DFT results

## amorphous Ga-Zn mixed oxide with a molar Ga-to-Zn ratio of 1:2, Zn atom (with a share of the trapped electrons; neighbours O at 1.88 and 2.01 Å; nearest metal Ga at 2.34 Å; 1.53 Å from the defect) at an O vacancy (charge 0; the missing O was bonded to 2 Ga and 1 Zn; nearest metals Zn at 1.5 Å, Ga at 1.9 Å, Ga at 2.4 Å, Ga at 2.9 Å and Zn at 3.2 Å)
r²SCAN results
remark: a learned potential made the glass; includes a lasting rearrangement of the glass
gain of s electrons in the atom's sphere (relative to the same atom without the defect): 0.12